monoclinic Ag2Ga2Se3S (C2) / self-consistent phonons (a learned potential corrected by r2SCAN, on DFT's structure as the potential relaxed it when warm) / temperature above which the structure is dynamically stable by SCPH with a machine-learning potential corrected to r2SCAN: 0.0 K / lattice anharmonicity σ at 300 K (SCPH with an r²SCAN-corrected force field, zero-point effects omitted): 0.27 / static-limit frequency of the lowest-lying mode that doubles the unit cell, from SCPH at 300 K with a machine-learned potential corrected to the r2SCAN level: 27 cm^-1 / static-limit frequency of the softest q = 0 optical phonon at 300 K from SCPH with a machine-learned force field corrected to r²SCAN: 27 cm^-1 / static frequency of the softest zone-centre optic mode, when that mode is polar, from SCPH at 300 K using an r²SCAN-corrected interatomic potential: 27 cm^-1 / lowest static phonon frequency in the supercell at 300 K (SCPH, r2SCAN-corrected potential): 23 cm^-1
Al2SbP (I-42d) / AMSET without the carriers' screening of phonons (r2SCAN's bands fitted to HSE06's, with spin-orbit coupling) / AMSET hole drift mobility at T = 600 K: 52 cm² V⁻¹ s⁻¹ / maximum p-type power factor at 600 K from AMSET: 32.3 μW/(cm K²) / Seebeck coefficient calculated with AMSET at 600 K and a hole concentration of 10¹⁹ cm⁻³: 413 uV/K / p-type zT_max at 600 K for an assumed κ_lat: 0.87 / μ_h (AMSET, 600 K, second-best axis): 46 cm² V⁻¹ s⁻¹ / intrinsic hole–polar-phonon scattering rate at 600 K: 41.1 per ps